Calculated properties

| compound | symmetry | theory | remark | result |
|---|---|---|---|---|
| NaZrAsO5 | C2/c, monoclinic | DFT-PBEsol | doubtful | hole conductivity effective mass (directional harmonic mean) 0.822 m_0 |
| Al2AsSbO8 | Cmmm, orthorhombic | DFT-r2SCAN | - | hole conductivity effective mass (directional harmonic mean) 1.336 m_0 |
| CaAuH3 | R3m, rhombohedral | r2SCAN+rVV10 | - | hole conductivity effective mass (directional harmonic mean) 0.668 m_0 |
| ScIn2AuO6 | P-1, triclinic | DFT-PBEsol | doubtful | hole conductivity effective mass (directional harmonic mean) 1.777 m_0 |
| Sr2Ca2Cd2As2SbP | Cm, monoclinic | vdW-DF-cx | - | hole conductivity effective mass (directional harmonic mean) 0.194 m_0; energy relative to the composition-weighted average of SrCaCdAsSb and SrCaCdAsP in their Cmc21 forms 13.17 meV atom⁻¹ |
| HfAuIn | F-43m | DFT-PBEsol | doubtful: two programs disagree under PBEsol | hole conductivity effective mass (directional harmonic mean) 0.723 m_0 |
| Ca5MgTe6 | P31m, trigonal | DFT-PBEsol | - | hole conductivity effective mass (directional harmonic mean) 0.323 m_0; Voigt–Reuss–Hill shear modulus 7.68 GPa; polycrystalline Young's modulus (Hill) 21.32 GPa; highest Γ-point phonon frequency of the simulation cell 209.6 cm⁻¹; Poisson's ratio (Voigt–Reuss–Hill average) 0.388 |
| CsLiS | P4/nmm, tetragonal | TASK | doubtful | hole conductivity effective mass (directional harmonic mean) 1.476 m_0 |
| BaSBr | Immm | DFT-r2SCAN | doubtful | hole conductivity effective mass (directional harmonic mean) 3.413 m_0 |
| HfZrPt2S8 | C2/m, monoclinic | BEEF-vdW | doubtful: it relaxed to a cell whose proportions differ from the given one's by over 8% | hole conductivity effective mass (directional harmonic mean) 1.486 m_0; energy relative to the composition-weighted average of HfPtS4 and ZrPtS4 in their P-3m1 forms 0.244 meV atom⁻¹ |
| Hf2TiSeS5 | P1, triclinic | rVV10 | - | hole conductivity effective mass (directional harmonic mean) 0.601 m_0; Voigt–Reuss–Hill shear modulus 25.22 GPa; polycrystalline Young's modulus (Hill) 62.38 GPa; highest Γ-point phonon frequency of the simulation cell 318.8 cm⁻¹; energy relative to the composition-weighted average of Hf2TiSe6 and Hf2TiS6 in their R-3 forms 0.687 meV atom⁻¹; Poisson's ratio (Voigt–Reuss–Hill average) 0.237 |
| MgCd4Te5 | I-4m2, tetragonal | SCAN | - | hole conductivity effective mass (directional harmonic mean) 0.256 m_0 |
| N2IBrCl2 | P-1, triclinic | TASK | doubtful | hole conductivity effective mass (directional harmonic mean) 1.569 m_0 |
| SrZrRhAl | F-43m, cubic | WC | - | hole conductivity effective mass (directional harmonic mean) 0.256 m_0 |
| CaMg3O2S2 | C2, monoclinic | r2SCAN+rVV10 | - | hole conductivity effective mass (directional harmonic mean) 2.293 m_0 |
| GaAl3As3Sb | Pmm2 | MS1 | doubtful: the cell isn't fully relaxed | hole conductivity effective mass (directional harmonic mean) 0.219 m_0 |
| ScBiO4 | C2/c | r2SCAN+rVV10 | - | hole conductivity effective mass (directional harmonic mean) 3.000 m_0 |
| SnSiSe3 | R-3, rhombohedral | DFT-r2SCAN | doubtful: it relaxed to a cell whose proportions differ from the given one's by over 8% | hole conductivity effective mass (directional harmonic mean) 0.645 m_0; Voigt–Reuss–Hill shear modulus 12.12 GPa; polycrystalline Young's modulus (Hill) 31.01 GPa; c11 92.14 GPa; c12 39.30 GPa; c13 10.33 GPa |
| LiLa2CuO2S2 | P-4m2, tetragonal | AM05 | - | hole conductivity effective mass (directional harmonic mean) 0.772 m_0 |
| LaGeNO2 | Imma, orthorhombic | BLYP | doubtful | hole conductivity effective mass (directional harmonic mean) 0.899 m_0 |
| ZnC4H4Se4 | C2, monoclinic | r2SCAN+D3(BJ)-ATM | doubtful | hole conductivity effective mass (directional harmonic mean) 2.277 m_0 |
| Mg3HgZn2S2Se4 | P1, triclinic | DFT (LDA) | doubtful | hole conductivity effective mass (directional harmonic mean) 0.357 m_0 |
| Ba2SiGeSe6 | C2, monoclinic | DFT (LDA) | - | hole conductivity effective mass (directional harmonic mean) 0.432 m_0 |
| CaSn2S3 | P-3m1, trigonal | TM | - | hole conductivity effective mass (directional harmonic mean) 0.207 m_0 |
| Sn3Ge2Si3 | Cm, monoclinic | DFT-HSE06 | - | hole conductivity effective mass (directional harmonic mean) 0.109 m_0; energy relative to the composition-weighted average of Ge5Si3 and Sn5Si3 in their Cm forms 29.43 meV atom⁻¹ |
| Sc2S2Se | Immm | optB88-vdW | - | hole conductivity effective mass (directional harmonic mean) 0.332 m_0 |
| SrZrO2Se | P4mm, tetragonal | rSCAN | doubtful | hole conductivity effective mass (directional harmonic mean) 0.984 m_0 |
| MgCd4Se5 | R3m, rhombohedral | vdW-DF-cx | - | hole conductivity effective mass (directional harmonic mean) 0.214 m_0 |
| SnSiO4 | P2/c, monoclinic | r2SCAN+rVV10 | doubtful | hole conductivity effective mass (directional harmonic mean) 1.978 m_0 |
| Mg2CdHgS3Se | Pm, monoclinic | DFT-PBEsol | - | hole conductivity effective mass (directional harmonic mean) 0.401 m_0; Voigt–Reuss–Hill shear modulus 16.11 GPa; polycrystalline Young's modulus (Hill) 44.09 GPa; Poisson's ratio (Voigt–Reuss–Hill average) 0.368; aggregate compressional wave velocity VP 4.129 km/s |
| Cu2HgBr2I2 | P1, triclinic | GFN1-xTB (tight binding) | doubtful | hole conductivity effective mass (directional harmonic mean) 2.174 m_0 |
| K2MnCl5Br | I4mm, tetragonal | DFT-PBEsol | doubtful | hole conductivity effective mass (directional harmonic mean) 1.112 m_0 |